Calculated properties

We ran rev-vdW-DF2 on the reaction AlH3(N(CH3)3)* → AlH2(N(CH3)3)* + H* on Ir(111) precovered with 3.1 acac per nm² (1.61 nm² cell, acac: acetylacetonate) (remark: this method missed its lab check on clean surfaces' barriers; a bond is so stretched that an adsorbate may be little more than its pieces; the layer rearranges into a higher form than its reference, and a lower one may exist; an adsorbed state may be short-lived; it may split as it lands; the layer has a lower arrangement that the search missed; the search may have missed a lower arrangement of the layer) and found that its energy barrier for the surface reaction from the adsorbed initial state is 0.27 eV.